DFT results

Within PBE, ZrCS [C2/m, monoclinic] is found to have a ΔEf of -0.56 eV atom⁻¹.
Ni3Sn-type ZrNi₃ was studied in AM05, where its density of states within about 0.4 eV of the Fermi energy equals 0.357 states/eV per atom.
Within PET-OMat-S (machine-learned potential), a Ca_Sc center in Sc₂Ge₂Te₅ [P-3m1, trigonal] (1-in-8 replacement) (remark: doubtful: it includes the strain energy of another functional's geometry) is found to have an energy of substitution of 0.01 eV.
Within PBE, GaAl4P4As [Cm] is found to have a lattice parameter a of 13.02 Å, a lattice constant b of 3.928 Å, a cell parameter along the c axis of 9.613 Å, a volumetric mass density of 2.925 g/cm3, an average nearest-neighbor distance of 2.393 Å and a lattice angle β of the conventional cell of 119.6 °.
HfGe₂Si₃N₈ [Cm, monoclinic] was studied in PET-OMat-S (machine-learned potential), where its bulk modulus B equals 220 GPa.
Within PBEsol, Th8CdCu3 [P422] is found to have a density of states within about 0.4 eV of the Fermi energy of 1.170 states/eV per atom, a G_VRH of 32.05 GPa, a Young's modulus E in the Hill approximation of 84.83 GPa, a highest zone-center phonon frequency of the computed cell of 157.8 1/cm, a mixing energy relative to Th₂Cu and Th₂Cd in the I4/mcm structure of 18.27 meV per atom and a Poisson's ratio (Voigt–Reuss–Hill average) of 0.323.
Within SevenNet-l3i5 (machine-learned potential), a Sb_S center in pyrite-type CdS₂ [Pa-3, cubic] (1-in-16 replacement) is found to have an energy of substitution of 0.63 eV.
A neutral Vac_Nb center in lacunar spinel GaNb₄Se₈ (26-site supercell, all Δμ = 0 relative to the elemental phases) was studied in PBE, where its ΔEf equals 2.84 eV.
Within rev-vdW-DF2, vanadium incorporated on the molybdenum sublattice in WMoSTe₃ [P3m1, trigonal] (1-in-4 replacement) (remark: doubtful: the moment doesn't fit the electron count, so bands are partly filled on this k-mesh) is found to have a calculated E_gap (HOMO-LUMO) of 0.000 eV.
Within PBE+D3, the (11-20) facet of HgCd₂S₂Se [P3m1, trigonal] (6.3 Å thick film) is found to have an electron affinity χ of 4.23 eV.
Within PBEsol, a (001) film of AgCl (about 11 Å thick, with K for the outermost Ag) (remark: doubtful) is found to have an ionization potential (IP) of 3.03 eV.
Within LDA (VWN), the (110) surface of NbW2Si6 [C2/m] (8.6 Å film) is found to have a density of states within about 0.2 eV of the Fermi energy of 0.442 states/eV per atom.
The (11-20) surface of ferroelectric LiTaO3 [R3c] (10.3 Å film) was studied in PBE, where its ionization potential (IP) equals 6.81 eV.
The (11-20) facet of CuFeOSe [P3m1, trigonal] (3.5 Å thick film) was studied in PBE (remark: not the ground state), where its net spin moment equals 0.96 μ_B/atom.
Zn substituting for Ga (6-fold site) in InGaSb2 [Cm] (1 in 8) was studied in PBEsol, where its energy of substitution equals 0.17 eV.
Within PBE, Pt₂Pd₃ [Immm, orthorhombic] is found to have an atomic volume of 15.4 Å³ per atom.
Within PET-MAD-S 1.6+D3(BJ) (machine-learned potential), ScVSi₂ [Pmn2₁, orthorhombic] is found to have a ΔEf of -0.66 eV atom⁻¹.
SnGe₂SeTe₂ [Cm, monoclinic] was studied in PBEsol, where its atomic volume equals 26.2 Å³ per atom.
The (0001) facet of hcp metallic lead [P6₃/mmc, hexagonal] (11.7 Å thick film) was studied in PBE, where its E_vac − EF equals 3.81 eV. Experiment gives Pb (Fm-3m) a work function of 3.94 eV (contact potential).
A sheet of MnBiSbTe4 [R3m] (1 layer) was studied in LDA, where its calculated VBM–CBM gap equals 0.46 eV.
Within PBEsol, Li₂TaNbO₆ [R3, rhombohedral] is found to have a G_VRH of 76.85 GPa, a Young's modulus E in the Hill approximation of 190.3 GPa, an elastic stiffness c11 of 213.8 GPa, an elastic stiffness c12 of 56.67 GPa, an elastic stiffness c13 of 75.59 GPa and an elastic stiffness c33 of 252.4 GPa.
Within PW91, a neutral Ga_P center in ordered GaAs₀.₇₅P₀.₂₅ [P-43m, cubic] (32-site supercell, all Δμ = 0 relative to the elemental phases) is found to have a ΔEf of 2.17 eV.
Within PBEsol, In₂AlGaSb₄ [I-42m, tetragonal] is found to have a G_VRH of 24.11 GPa, a Young's modulus E in the Hill approximation of 61.61 GPa, a highest zone-center phonon frequency of the computed cell of 290.4 1/cm, a mixing energy relative to InAlSb₂ and InGaSb₂ in the P-4m2 structure of 1.562 meV per atom, a Poisson's ratio (Voigt–Reuss–Hill average) of 0.278 and an estimated Vickers hardness (empirical correlation) of 3.640 GPa.
A neutral Si vacancy (next to 5 Si, 3 Ti and 2 W) in TiWSi4 [F222] (36-atom cell, from the pure elements) was studied in PBE, where its ΔEf equals 1.42 eV.